Relaxed structures from a DFT study of Rh on In's site in InP (F-43m)

They can include metastable forms, forms that only their symmetry keeps from distorting, and reference structures, such as a clean host or a free molecule. Many lattices were held, and may come from another functional. Learned potentials proposed many of the starting structures, and made any amorphous part.

A supercell with the defect (107 In, 108 P and 1 Rh atoms, charge +2), relaxed in r2SCAN:
216
Lattice="0 0 17.7201 0 17.7203 0 -17.7203 0 0" pbc="T T T"
In -11.795 -0.001 0.001
In -5.928 0 0
In -2.923 2.923 0.037
In -8.86 2.955 0
In -5.888 5.887 0.003
In 0 5.928 0
In -14.765 8.862 0.001
In -2.955 8.86 0
In -11.833 11.833 0.002
In 0 11.795 0
In -14.799 14.799 0.028
In -8.862 14.764 0.001
Rh -17.714 17.714 0.007
P -16.408 1.328 1.311
P -1.328 16.408 1.312
P -10.333 1.478 1.478
P -4.441 1.472 1.474
P -13.325 4.396 1.474
P -7.382 4.429 1.474
P -1.472 4.441 1.474
P -16.242 7.388 1.478
P -10.347 7.374 1.472
P -4.429 7.382 1.474
P -13.293 10.34 1.474
P -7.374 10.348 1.472
P -1.478 10.333 1.478
P -16.25 13.285 1.471
P -10.34 13.293 1.474
P -4.395 13.325 1.474
P -13.285 16.249 1.471
P -7.388 16.242 1.478
In -2.93 0.033 2.928
In -11.816 2.947 2.948
In -0.033 2.93 2.928
In -14.772 5.905 2.948
In -2.947 11.816 2.948
In -17.693 14.799 2.921
In -5.905 14.772 2.948
In -14.799 17.692 2.921
In -8.861 -0.001 2.956
In -5.918 2.963 2.963
In -8.861 5.906 2.952
In -2.963 5.918 2.963
In -11.816 8.861 2.952
In -5.906 8.861 2.952
In 0.001 8.861 2.956
In -14.76 11.807 2.96
In -8.861 11.816 2.952
In -11.807 14.76 2.96
P -13.329 1.472 4.391
P -7.382 1.473 4.429
P -1.473 1.472 4.44
P -16.246 4.395 4.395
P -10.343 4.425 4.425
P -4.43 4.43 4.431
P -13.295 7.378 4.425
P -7.384 7.384 4.427
P -1.473 7.382 4.429
P -16.246 10.34 4.427
P -10.337 10.337 4.427
P -4.425 10.343 4.425
P -13.291 13.291 4.429
P -7.378 13.295 4.425
P -1.473 13.328 4.392
P -16.25 16.249 4.436
P -10.34 16.246 4.427
P -4.396 16.246 4.395
In -5.89 0.004 5.89
In 0 -0.001 5.925
In -14.772 2.947 5.904
In -8.862 2.953 5.906
In -2.963 2.963 5.917
In -11.815 5.906 5.905
In -5.91 5.91 5.91
In -0.004 5.89 5.89
In -14.768 8.861 5.904
In -8.861 8.861 5.905
In -2.953 8.862 5.906
In -17.718 11.833 5.887
In -11.812 11.812 5.908
In -5.907 11.815 5.905
In -14.76 14.76 5.913
In -8.861 14.768 5.904
In -2.948 14.772 5.904
In -11.833 17.718 5.887
P -16.242 1.477 7.387
P -10.348 1.469 7.373
P -4.429 1.473 7.382
P -13.295 4.425 7.377
P -7.384 4.426 7.384
P -1.473 4.429 7.382
P -16.248 7.374 7.373
P -10.338 7.382 7.382
P -4.426 7.384 7.384
P -13.293 10.337 7.383
P -7.383 10.338 7.382
P -1.47 10.348 7.373
P -16.246 13.293 7.38
P -10.337 13.293 7.383
P -4.425 13.295 7.377
P -13.293 16.246 7.38
P -7.374 16.248 7.373
P -1.478 16.242 7.387
In -14.765 -0.001 8.859
In -8.86 0.002 8.86
In -2.955 0 8.86
In -11.814 2.953 8.858
In -5.905 2.953 8.863
In 0 2.955 8.86
In -14.768 5.906 8.859
In -8.86 5.906 8.86
In -2.953 5.906 8.863
In -11.815 8.861 8.859
In -5.906 8.86 8.86
In -0.002 8.86 8.861
In -14.768 11.816 8.859
In -8.861 11.815 8.859
In -2.953 11.814 8.858
In -11.816 14.768 8.859
In -5.906 14.768 8.859
In 0.001 14.764 8.859
P -13.292 1.473 10.337
P -7.372 1.47 10.348
P -1.478 1.478 10.332
P -16.246 4.429 10.338
P -10.336 4.426 10.336
P -4.424 4.424 10.344
P -13.293 7.384 10.336
P -7.382 7.382 10.338
P -1.47 7.372 10.348
P -16.248 10.348 10.346
P -10.338 10.338 10.338
P -4.426 10.336 10.337
P -13.295 13.295 10.342
P -7.384 13.293 10.336
P -1.473 13.291 10.338
P -16.242 16.242 10.332
P -10.348 16.248 10.346
P -4.429 16.246 10.338
In -11.831 0.004 11.83
In 0 0 11.792
In -2.947 2.947 11.817
In -14.758 2.963 11.802
In -8.857 2.953 11.814
In -17.718 5.888 11.832
In -11.81 5.91 11.81
In -5.906 5.906 11.814
In -14.768 8.861 11.814
In -8.86 8.86 11.814
In -2.953 8.857 11.814
In -11.815 11.815 11.814
In -5.91 11.81 11.81
In -0.005 11.831 11.831
In -14.772 14.772 11.815
In -8.861 14.768 11.814
In -2.963 14.758 11.802
In -5.887 17.718 11.833
P -16.246 1.472 13.279
P -10.338 1.473 13.291
P -4.39 1.471 13.33
P -13.29 4.43 13.29
P -7.376 4.424 13.296
P -1.471 4.39 13.33
P -16.246 7.382 13.291
P -10.336 7.384 13.294
P -4.424 7.376 13.296
P -13.295 10.343 13.295
P -7.383 10.336 13.294
P -1.473 10.338 13.291
P -16.247 13.326 13.325
P -10.343 13.295 13.295
P -4.43 13.29 13.29
P -13.325 16.247 13.325
P -7.382 16.246 13.291
P -1.472 16.247 13.279
In -14.792 0.033 14.79
In -8.86 0 14.765
In -17.682 2.924 14.796
In -5.903 2.947 14.773
In -11.803 2.963 14.757
In -14.758 5.918 14.757
In -8.857 5.906 14.767
In -2.947 5.903 14.773
In -11.814 8.862 14.767
In -5.905 8.857 14.768
In 0 8.86 14.765
In -14.772 11.816 14.773
In -8.862 11.814 14.768
In -2.962 11.803 14.758
In -11.816 14.772 14.773
In -5.918 14.758 14.757
In -0.033 14.793 14.791
In -2.923 17.684 14.797
P -13.28 1.472 16.248
P -7.388 1.478 16.242
P -16.246 4.441 16.248
P -10.338 4.429 16.247
P -4.39 4.39 16.25
P -13.291 7.383 16.247
P -1.478 7.388 16.242
P -16.242 10.333 16.242
P -4.428 10.338 16.247
P -13.329 13.329 16.247
P -7.382 13.292 16.247
P -1.472 13.281 16.248
P -10.333 16.242 16.242
P -4.441 16.247 16.248
P -7.372 7.372 16.25
P -10.348 10.348 16.251
P -1.303 1.305 16.416
P -16.409 16.41 16.393
In -14.792 2.93 17.687
In -11.83 5.89 17.716
In -8.86 8.86 17.717
In -5.889 11.831 17.716
In -2.93 14.793 17.687
